Simulation summary

monoclinic K2MnCr2S6 (C2/m) / DFT-r2SCAN / electron mass (along b): 2.2 m_e / electron mass (at 17° from the normal to the bc plane): 2.2 m_e / electron mass (at 17° from c): 3.6 m_e
hexagonal TlAs4O6I (P6/mmm) / r2SCAN+rVV10 / electron mass (in the ab plane): 0.44 m_e / electron mass (along c): 2.3 m_e
orthorhombic rhenium tetraphosphide (Pbca) / DFT-r2SCAN / electron mass (along a): 1.5 m_e / electron mass (along b): 1.6 m_e / electron mass (along c): 2.1 m_e
monoclinic MgZnSi2O6 (C2/c) / DFT-r2SCAN / electron mass (at 14° from the normal to the ab plane): 0.41 m_e / electron mass (along b): 0.51 m_e / electron mass (at 14° from a): 0.55 m_e
tetragonal Ag2MgSiS4 (I-42m) / DFT-r2SCAN / electron mass (in the ab plane): 0.26 m_e / electron mass (along c): 0.29 m_e
SrInBi (P3m1) / r2SCAN+rVV10 / electron mass (in the ab plane): 0.23 m_e / electron mass (along c): 0.35 m_e
monoclinic C7H9N3O (P21/c) / r2SCAN+rVV10 / electron mass (along b): 1.5 m_e / electron mass (at 29° from [101]): 2.5 m_e / electron mass (at 9° from [10−1]): 7.0 m_e
orthorhombic LiTlPu2O8 (Cmmm) / DFT-r2SCAN / electron mass (along c): 2.1 m_e / electron mass (along b): 8.5 m_e / electron mass (along a): 14 m_e